{"compound": "Cu12In3Sn", "space_group": "P4/mmm", "method": "HSEsol", "computed band gap [eV]": 0.0}
{"compound": "NbMoWReSe8", "space_group": "No. 25", "system": "+1.5% (010) biaxial strain, out-of-plane dimension fixed", "method": "HSE12", "computed band gap [eV]": 0.0}
{"compound": "Mn2Au4Zn3", "space_group": "No. 12", "method": "HISS", "computed band gap [eV]": 0.0}
{"compound": "C6Cl4F8N2O6", "space_group": "No. 2", "method": "LDA", "computed band gap [eV]": 3.5}
{"compound": "C12H10P2Te2", "space_group": "No. 1", "system": "at 2 GPa", "method": "HSE06+D3(BJ)", "computed band gap [eV]": 1.2}
{"compound": "V6Ni3Pt", "space_group": "No. 38", "system": "at 4 GPa", "method": "PBEsol", "computed band gap [eV]": 0.0}
{"compound": "BN", "space_group": "No. 42", "system": "strained +4.5% in shear between [100] and [010]", "observed": "unstrained BN (hexagonal (α-BN), P63/mmc): band gap = 6.0 eV (approximate)", "method": "LDA", "computed band gap [eV]": 3.2}
{"compound": "ScHfBi", "space_group": "No. 129", "method": "HSEsol", "computed band gap [eV]": 0.0}
{"compound": "Co2PtNi", "space_group": "No. 38", "system": "(100) plane strained biaxially by -4.5%", "method": "LDA", "computed band gap [eV]": 0.0}
{"compound": "Ta5NbSi4", "space_group": "P4/m", "method": "HSE06", "computed band gap [eV]": 0.0}
{"compound": "Cd6S3SeTe2", "space_group": "No. 8", "method": "r2SCANh", "computed band gap [eV]": 1.2}
{"compound": "C10H6Cl2AuI4N2", "space_group": "No. 2", "system": "-3% (001) biaxial strain, out-of-plane dimension fixed", "method": "rVV10", "computed band gap [eV]": 0.0}
{"compound": "PtTeSe", "space_group": "No. 164", "method": "HSEsol", "computed band gap [eV]": 0.0}
{"compound": "AuPbSeF", "space_group": "No. 129", "method": "HSE06", "computed band gap [eV]": 1.2}
{"compound": "Co6CAs2", "space_group": "No. 162", "system": "at 10 GPa", "method": "HSE03", "computed band gap [eV]": 0.0}
{"compound": "Be2Zn3S3Te2", "space_group": "R3m", "method": "DD-r2SCANH", "computed band gap [eV]": 1.9}
{"compound": "C6N6Se3", "space_group": "P21/m", "method": "LDA", "computed band gap [eV]": 0.5}
{"compound": "CSe2", "space_group": "No. 62", "method": "rVV10", "computed band gap [eV]": 1.7}
{"compound": "TlTe", "space_group": "No. 140", "method": "mBJ", "computed band gap [eV]": 0.0}
{"compound": "MgSc2SnN4", "space_group": "No. 25", "method": "r2SCAN", "computed band gap [eV]": 1.1}
{"compound": "Ru2Al3", "space_group": "No. 139", "system": "-1.5% (001) biaxial strain, out-of-plane dimension fixed", "method": "LDA", "computed band gap [eV]": 0.0}
{"compound": "ordered MnSi0.5Ge0.5", "space_group": "No. 4", "method": "HISS", "computed band gap [eV]": 0.0}
{"compound": "Ti2Nb3Ru5", "space_group": "No. 123", "method": "TM", "computed band gap [eV]": 0.0}
{"compound": "MgZn3STe3", "space_group": "Amm2", "system": "-2% uniaxial strain along [100]", "method": "evGW0@r2SCAN", "computed band gap [eV]": 1.7}